{"formula": "Ge2Si4C", "sg": "Cm", "case": "Co substituting for Si (site 1 of 8), 1 in 16", "xc": "DFT-PBE", "DOS within ~0.4 eV of EF [states/eV per atom]": 0.151}
{"formula": "HfSnS2Se2", "sg": "Pm", "case": "neutral Se-on-Sn antisite, 24-atom cell, from the pure elements", "xc": "PBE+D3(BJ)", "energy of formation [eV]": 1.34}